According to MACE-MPA-0 (machine-learned potential), LiTiO₃ (lithium titanium oxide) (P4mm) has a heat of formation of -2.40 eV/atom.
According to SevenNet-l3i5 (machine-learned potential), TiO₂ (titania) (P4₂/nmc) has a heat of formation of -2.92 eV/atom. In the lab, TiO2 (rutile, P42/mnm) shows a formation enthalpy of -225 kcal/mol (298 K).
According to r2SCAN meta-GGA, Ru2RhAl3 (Pmmm) (remark: doubtful: it includes the strain energy of another functional's geometry) has a heat of formation of -0.90 eV/atom.
At the SevenNet-l3i5 (machine-learned potential) level, SrCdO2 (R-3m) shows a heat of formation of -1.88 eV/atom.
At the PET-MAD-S 1.6 (machine-learned potential) level, HfVNbN₃ (hafnium vanadium niobium nitride) (Imm2) shows a heat of formation of -1.41 eV/atom.
At the revPBE level, LiMnNbO4 (P4322) (remark: doubtful: it includes the strain energy of another functional's geometry) shows a heat of formation of -2.13 eV/atom.
According to DFT (PBEsol), MnPtNiIn (F-43m) has a heat of formation of -0.20 eV/atom.
At the DFT (PBE) level, ordered Hf₀.₂Zr₀.₆Ti₀.₂N (Cm) (remark: doubtful: it includes the strain energy of another functional's geometry) shows a heat of formation of -1.75 eV/atom.
According to MACE-MPA-0 (machine-learned potential), V2WC3 (I4/mmm) has a heat of formation of -0.27 eV/atom.
At the MACE-MPA-0 (machine-learned potential) level, ScGaAl₂O₆ (scandium gallium aluminum oxide) (Cm) shows a heat of formation of -2.90 eV/atom.
According to PET-OMat-S (machine-learned potential), ordered CoNiSi₀.₅Ge₀.₅ (P3m1) has a heat of formation of -0.31 eV/atom.
At the PBE+U level, GdPtAu₃B (gadolinium platinum gold boride) (P6/mmm) shows a heat of formation of -0.21 eV/atom.
At the DFT (PBE) level, SiGe₁₁ (P3m1) shows a heat of formation of 0.02 eV/atom.
At the DFT-LDA level, ordered Hg₀.₅Zn₀.₅S₀.₅Te₀.₅ (P3m1) shows a heat of formation of -0.32 eV/atom.
At the PET-MAD-S 1.6 (machine-learned potential) level, PdTe2 (Pa-3) shows a heat of formation of -0.29 eV/atom. In experiments on PdTe2 (P-3m1), the formation enthalpy is -75.75 kJ/mol (298.15 K, solution calorimetry).
According to PBE+rVV10L, WMo₂ReS₈ (tungsten molybdenum rhenium sulfide) (P6̄m2) (remark: doubtful: it includes the strain energy of another functional's geometry) has a heat of formation of -0.78 eV/atom.